Computed values

## In7N3Sb4 (R3, #146)
r2SCAN meta-GGA results
density: 6.410 g/cm³
mean distance to the nearest neighbour: 2.417 Å
lattice constant a: 10.87 Å
lattice constant c: 10.12 Å
mean distance from the In site to its first shell of neighbours: 2.364 Å

## AsLaNPt (P4/nmm, #129)
r2SCAN meta-GGA results
density: 9.684 g/cm³
mean distance to the nearest neighbour: 2.134 Å
lattice constant a: 4.148 Å
lattice constant c: 8.430 Å
mean distance from the Pt site to its 4 nearest neighbours: 2.483 Å